r2SCAN+rVV10//rev-vdW-DF2 predicts that Ir(CH2CCH2) adsorbed on Si-terminated IrSi(011) (axes b < a < c) precovered with 16.5 Si per nm² (1.57 nm² cell) (remark: the same calculation in rev-vdW-DF2 missed its lab check on clean surfaces; the surface itself rearranges) has a formation energy (against Ir(s), CH4(g) and H2(g)) of 2.58 eV and a change in adsorption energy from the clean surface (positive if weaker) of -1.10 eV. HSE06 hybrid DFT gives a Si atom (bonded to 3 O at 1.62 to 1.64 Å and 1 Si at 2.43 Å; 1.4 Å from the defect's centre; 3.6 Å into the amorphous SiO2 from the interface) at an O vacancy (charge 0; 3.4 Å into the amorphous SiO2 from the interface) in a stack of SiO2 on Si(110) (remark: one small model of the interface) an intrinsic-atomic-orbital (IAO) charge of Si (ground state) of 1.40 e. r2SCAN meta-GGA predicts that an O atom (bonded to 2 In, 1 Ga and 1 Zn; 2.70 Å from the defect) at an O vacancy with one H 2.4 Å away (charge -1; as H on metal; the missing O was bonded to 2 Ga and 1 Zn; the metals nearest to the vacant site are Zn at 1.4 Å, Ga at 1.4 Å, Ga at 2.0 Å, Zn at 3.4 Å and Zn at 3.7 Å) in amorphous InGaZnO4 (cooled at 3 K/ps) (remark: not checked against measurements; a learned potential made the glass; it may ionize in a larger cell; metals trap two of the electrons, and in HSE06 such forms are almost never as stable as charge +1; without the cell's charged background, about 0.2 eV higher per unit of positive charge; with the core hole its sign may differ) has an initial-state O 1s binding-energy shift (relative to its element's mean in the defect-free film) of 0.01 eV and an initial-state O 1s binding-energy shift (relative to the same atom without the defect) of -0.41 eV. PBEsol on r2SCAN geometries predicts that Sb diffusion by exchange with a vacancy in IrO$_2$ [P4$_2$/mnm] (substituting for Ir, as a complex with a vacant Ir site) (remark: not checked against measurements; a structure wasn't relaxed in its final electronic state) has a solute-vacancy binding energy (positive if they attract) of 0.37 eV. HSE06 hybrid DFT gives the (F$_{\mathrm{O}}$–F$_{\mathrm{O}}$) defect complex in α-Al$_2$O$_3$ (charge -1, spin 1/2, about C1 symmetry, nucleus: F with 3 Al at 1.83 to 2.11 Å and 1 F at 2.06 Å, part of the defect, 3.01 Å from the atom with the most spin) (remark: this charge is never the stable one; in a test radical the isotropic part was over 25% off the all-electron value) a principal ¹⁹F hyperfine value (smallest in size) of 0.28 MHz, a principal ¹⁹F hyperfine value (middle in size) of -1.70 MHz, a principal ¹⁹F hyperfine value (largest in size) of -3.34 MHz and a core-polarization part of the isotropic ¹⁹F hyperfine coupling of -0.04 MHz. LAK with a full core hole on r2SCAN geometries predicts that an O atom (neighbours Zn at 1.87 Å (which has 4 O), Zn at 1.97 Å (4 O), In at 2.03 Å (5 O); 3.18 Å from the defect) at an O vacancy (charge +2; the missing O was bonded to 2 In and 2 Zn; nearest metals In at 2.0 Å, In at 2.2 Å, Zn at 2.7 Å, Zn at 3.2 Å and Zn at 3.7 Å) in a-InGaZnO (In:Ga:Zn = 1:3:2) (1 eV line broadening, absolute energy scale set by the measured peak of ZnO) (remark: not checked against measurements; a learned potential made the glass) has a peak cross-section of the O K-edge absorption (1st of 4 peaks) of 0.93 Mb, a peak cross-section of the O K-edge absorption (2nd of 4 peaks) of 0.80 Mb, a peak cross-section of the O K-edge absorption (3rd of 4 peaks) of 0.38 Mb and a peak cross-section of the O K-edge absorption (4th of 4 peaks) of 0.40 Mb. r2SCAN meta-GGA predicts that crystalline silicon (Fd-3m) doped to 1.5×10²¹ cm⁻³ with substitutional beryllium (3.12 atomic percent) (regularly spaced neutral dopants, constrained to the pristine r2SCAN cell) (remark: not checked against measurements) has a theoretical change in the band gap from the dopants' lattice strain alone of -0.017 eV. transition-state theory on RPBE with r2SCAN+rVV10's prefactor gives a single Ag adatom at a close-packed step on vicinal Al(100) (remark: the same calculation in r2SCAN+rVV10 missed its lab check on barriers) a rate per path of descending the step by a hop (25 °C) of 15000 s⁻¹, a rate per path of descending the step by a hop (100 °C) of 710000 s⁻¹, a rate per path of descending the step by a hop (250 °C) of 5.7e+07 s⁻¹ and a rate per path of descending the step by a hop (400 °C) of 6.4e+08 s⁻¹. RPBE on r2SCAN geometries predicts that one impact of a neutral 25 eV Cl atom on single-layer MoS$_2$ (normal incidence, aim line 1.44 Å off one topmost S and 1.89 Å off a second topmost S, 0 K) (remark: not checked against measurements; a longer run might end differently; one trajectory, not a mean) has a lasting energy change (of the relaxed slab holding the Cl and whatever left it, at rest, over the untouched slab and the free projectile) of -0.57 eV. RPBE predicts that a periodically ordered alloy containing 1 Ga_Cu per 16 Cu lattice sites in Cu [Fm$\bar{3}$m] (charge-neutral Cu$_{15}$Ga supercell (Im-3m) under uniaxial tensile stress along [110]) has a true tensile stress (at 10% tensile strain) of 3.70 GPa. ωB97M-V/SMD//B3LYP-D4 gives the aqueous cleavage of the Hf-O bond of Hf(OH)3-OHf(OH)3 (a cluster model of HfO2) by acid hydrolysis with H3O⁺ (2 further explicit waters, etchant at 1 mol/L, hydrolysis) (remark: this method missed its lab check; the change with temperature is unreliable; the metal has fewer neighbors than in many solids, so may react far more easily than its film; the metal may hold too few waters; ωB97M-V's barriers on metals are below measured ones; forms with a further bridge, which can be much lower, were left out) a Gibbs energy barrier at 80 °C (largest rise from the reactants or any minimum reached first) of 54.9 kJ/mol, a log10 of the Eyring rate per bond in s⁻¹ (80 °C, 1 mol/L of etchant) of 4.8, a Gibbs energy barrier at 160 °C (largest rise from the reactants or any minimum reached first) of 55.1 kJ/mol and a log10 of the Eyring rate per bond in s⁻¹ (160 °C, 1 mol/L of etchant) of 6.3. r2SCAN+rVV10 predicts that a Si atom (in C5H16NSi2; bonded to N and 3 C) of reacted SiMe3(NHSiMe3) (split into C5H16NSi2 (on N and Si) and CH3 (on Si)) on bare β-Si$_3$N$_4$ (0001) surface (surface concentration Γ = 0.67 nm⁻²) (remark: the surface is metastable, as it has a lower form; other products may be lower) has a bond length Si-N of 1.87 Å, a bond length Si-C of 1.87 Å and a height above the adsorbate-free surface's top heavy atom of 2.6 Å. harmonic transition-state theory on rev-vdW-DF2 predicts that the reaction CH3CH2I* → CH2CH2I* + H* on Ru(0001) precovered with 2.9 CH2CHCH2 per nm² (1.02 nm² cell) (remark: this method missed its lab check on clean surfaces' barriers) has a log10 of the forward rate constant in s⁻¹ (200 °C) of 3.8, a log10 of the forward rate constant in s⁻¹ (300 °C) of 5.3 and a log10 of the forward rate constant in s⁻¹ (400 °C) of 6.3. ωB97M-V/SMD//B3LYP-D4 predicts that the second transition state for Si–N bond cleavage in SiF$_3$-N(CH$_3$)SiH$_3$ (SiCN cluster model) by H$_3$PO$_4$ in aqueous solution (3 further explicit waters, etchant at 1 mol/L, associative path; at this point: H transfer) has a Si-N Wiberg bond order (bond to the leaving group) of 0.63, an intrinsic atomic orbital charge on the central Si of 1.98 e and an intrinsic atomic orbital charge on the leaving N of -0.93 e. HISS gives Cl on O's site in Cu2O [Pn-3m] (net spin 1 μB at charge 0 and 0 μB at charge -1, in a metastable form at charge -1) (remark: it has rearranged away from the named sites; one charge is never the lowest (negative U); such values missed their lab check) a relaxation energy (charge 0, from the geometry of charge -1) of 0.35 eV, a Huang Rhys factor (charge 0, from the geometry of charge -1) of 25, an effective phonon energy (charge 0, along the 0/-1 configuration coordinate) of 13 meV, a relaxation energy (charge -1, from the geometry of charge 0) of 0.35 eV, a Huang Rhys factor (charge -1, from the geometry of charge 0) of 27 and an effective phonon energy (charge -1, along the 0/-1 configuration coordinate) of 12 meV. r2SCAN+rVV10 predicts that a shorted capacitor of polar (Pca21) ZrO2 (001) between O-ended RuO2(100) electrodes (8 cation planes thick, rutile RuO2 strained to fit the film, abrupt single-domain model, polarization counted from cubic fluorite, polarized from bottom to top, with one O moved from the film's outermost layer into the electrode at the top interface, one per 80 Å², neutral cell, planes counted from the interface that the polarization points away from) (remark: not checked against measurements; an electrode reconstructed; the film's middle turned into the tetragonal phase) has a mean cation Bader charge in cation plane 1 of 2.66 e, a mean cation Bader charge in cation plane 2 of 2.68 e, a mean cation Bader charge in cation plane 3 of 2.68 e, a mean cation Bader charge in cation plane 4 of 2.68 e, a mean cation Bader charge in cation plane 5 of 2.68 e and a mean cation Bader charge in cation plane 6 of 2.68 e.